First-principles data

- amorphous InGaZnO4 (cooled at 270 K/ps), O atom (bonded to 1 Ga and 3 Zn; 3.93 Å from the defect) at interstitial H (charge +1; as a hydroxyl; nearest metals Ga at 2.3 Å, Zn at 2.5 Å, Zn at 2.7 Å, In at 2.8 Å and In at 3.5 Å): r2SCAN meta-GGA (remark: not checked against measurements; a learned potential made the glass; includes a lasting rearrangement of the glass; without the cell's charged background, about 0.2 eV higher per unit of positive charge; with the core hole its sign may differ) initial-state O 1s binding energy relative to the average for oxygen in the defect-free film 0.06 eV, ΔEB(O 1s, initial state) with respect to the same site in the defect-free cell 0.13 eV